Calculated properties

When one impact of a neutral 25 eV Kr atom on amorphous SiO2 with 1.4 free OH per nm² (incident along the normal, on a line that passes 0.34 Å from O 0.6 Å below the top and 1.46 Å from Si 1.2 Å below the top, slab at 0 K, at the moment of the greatest force on the projectile) is calculated with RPBE on r²SCAN geometries (remark: not checked against measurements; one trajectory, not a mean; a learned potential made the glass), the potential energy U, with U = 0 for the slab at rest and the projectile infinitely far away is 6.48 eV. When one impact of a neutral 5 eV F atom on monolayer hexagonal BN (h-BN), freestanding (incident along the normal, on a line that passes 0.71 Å from B at the top and 0.73 Å from N at the top, slab at 0 K, at the moment of the greatest force on the projectile) is calculated with RPBE on r²SCAN geometries (remark: not checked against measurements; one trajectory, not a mean), the potential energy U, with U = 0 for the slab at rest and the projectile infinitely far away is 2.69 eV. When one impact of a neutral 75 eV Ar atom on Cl-terminated Si(100)-(2×1) (one Cl per dimer atom) (polar angle 0°, aim 0.1 Å from highest Si, trajectory clearing Cl at 1.9 Å above the top by 0.75 Å and Si at the top by 0.10 Å, T_slab = 0 K, at F_max on the projectile) is calculated with r²SCAN+rVV10 on r²SCAN geometries (remark: not checked against measurements; one trajectory, not a mean), the potential energy U, with U = 0 for the slab at rest and the projectile infinitely far away is 26.00 eV.